Computed values

Y5Sn3 [I4/mcm], (101) surface, 13.5 Å film
functional: MS-B86bl
calculated band gap: 0.0 eV

Hf2TiSiGe [Cm]
functional: r²SCAN
formation energy: -0.7 eV/atom

Sc5IrPt4 [P4/mmm], neutral vacancy on the Ir sublattice, pure-element reservoirs, 40-atom supercell
functional: GGA-PBEsol
formation energy: 1.9 eV

(100)-oriented Ti2WSi2 surface [P4/mbm], 9.7 Å thick film
functional: vdW-DF-cx
remark: doubtful: it includes the strain energy of another functional's geometry
surface energy: 3.0 J/m2

(110)-oriented La3Ag4Sn2Ge2 surface [C2/m], 12.9 Å thick film
functional: HSEsol
calculated band gap: 0.0 eV

(101)-oriented Ti3Pd2 surface [P4/mmm], 8.4 Å thick film
functional: GGA-PBEsol
mean distance to the nearest neighbour: 2.643 Å
distance between the film's outermost nuclei: 7.959 Å
shortest distance between two atoms: 2.510 Å

Ni5CuGe2 [Pbam]
functional: vdW-DF2
density of states within about 0.4 eV of the Fermi level: 0.497 states/eV per atom

Fe3Co2Ni3B4 [Cm]
functional: GGA-PBEsol
density of states within about 0.4 eV of the Fermi level: 0.825 states/eV per atom
spin polarisation near the Fermi level: -30.59 %
largest spin moment on one atom: 1.903 μB
energy of mixing from Co5Ni3B4 and Fe5Ni3B4 in the Amm2 structure: 1.402 meV/atom

(101)-oriented LaY4Ag surface [P4/mmm], 10.4 Å thick film
functional: r²SCAN
surface energy: 1.1 J/m2

CdMgZnS3 [Pm]
functional: B3PW91
calculated band gap: 3.3 eV

Pd2Pt3Ni2 [Fmm2]
functional: r²SCAN
remark: doubtful
volume: 14 Å³/atom

Au3Ag5In4 [P3m1], neutral vacancy on the In sublattice (site 3 of 4), pure-element reservoirs, 48-atom supercell
functional: HSE06
remark: doubtful: it includes the strain energy of another functional's geometry
formation energy: 0.2 eV

(100)-oriented SrCrNiP2 surface [I-4m2], 15.2 Å thick film
functional: GGA-PBEsol
remark: doubtful
surface energy: 1.5 J/m2

HPN2 [P2_12_12_1], neutral vacancy on the N sublattice (3-fold site), 32-atom supercell
functional: LDA
net spin moment of the cell: 1 μB
largest spin moment on one atom: 0.523 μB

RbNa2TaSe4 [I-42m], (100) surface, 7.5 Å film
functional: BEEF-vdW
ionization energy: 5.9 eV

Zr4ZnIn [C2/m], (010) surface, 7.8 Å film
functional: GGA-PBEsol
work function: 3.6 eV

Ti2Ir2Co2ZnGa [P-4m2], Mn incorporated on the Ti sublattice (site 2 of 2), 1 in every 8 substituted
functional: r²SCAN
density of states within about 0.4 eV of the Fermi level: 0.366 states/eV per atom
spin polarisation near the Fermi level: 33.80 %
net spin moment of the cell: 8.023 μB
largest spin moment on one atom: 3.404 μB

Ni3AgAl2 [P4/mmm]
functional: LDA
calculated band gap: 0.0 eV

InGa3P3As [R3m], neutral P antisite on the Ga site (site 2 of 3), pure-element reservoirs, 32-atom supercell
functional: r2SCAN+rVV10
remark: doubtful
formation energy: 2.8 eV

(11-20)-oriented Zr2SbP surface [P6_3/mmc], 7.6 Å thick film
functional: r²SCAN
surface energy: 1.6 J/m2

CdHg3SeTe3 [Amm2], Bi incorporated on the Hg sublattice (next to 1 Se and 3 Te), 1 in every 12 substituted
functional: vdW-DF2
remark: doubtful: it includes the strain energy of another functional's geometry
substitution energy: 0.3 eV

(110)-oriented Y2PdAg surface [P4/mmm], 19.8 Å thick film
functional: r²SCAN
work function: 3.2 eV

(110)-oriented Hf5Zn surface [P4/mmm], 4.4 Å thick film
functional: GGA-PBEsol
work function: 4.1 eV

ZrTi3V8 [P3m1]
functional: r²SCAN
density of states within about 0.4 eV of the Fermi level: 1.798 states/eV per atom

(10-10)-oriented La2Pd6Al surface [P-3m1], 19.8 Å thick film
functional: SevenNet-l3i5 (machine-learned potential)
surface energy: 0.9 J/m2

NbOBr2, In substituting for Nb in a sheet, 1 in 8
functional: GGA-PBEsol
calculated gap between filled and empty levels: 0.593 eV

(100)-oriented CaTaNO2 surface [I4/mcm], 10.9 Å thick film
functional: GGA-PBEsol
electron affinity: 3.4 eV

ZrTaSi [P4/nmm]
functional: HSE06
calculated band gap: 0.0 eV

Cu2ZnCl4 [I-42m]
functional: GGA-PBEsol
lowest optical phonon at the zone centre (negative if imaginary): 57.63 cm⁻¹
mean electronic relative permittivity: 4.088
long-wavelength refractive index (mean over directions): 2.022

Zr3Mo3N4 [R32], neutral H interstitial, 40-atom cell, from the pure elements
functional: GGA-PBEsol
formation energy: -0.1 eV

Bi2SbGaTe6 [Pm]
functional: MS-B86bl
remark: doubtful: it includes the strain energy of another functional's geometry
formation energy: -0.1 eV/atom

Y3AlO6 [Cmc2_1], Cd incorporated on the Al sublattice, 1 in every 4 substituted
functional: HSE06
calculated widest gap near the Fermi level: 3.240 eV
calculated gap between filled and empty levels: 2.084 eV
net spin moment of the cell: 1 μB
largest spin moment on one atom: 0.549 μB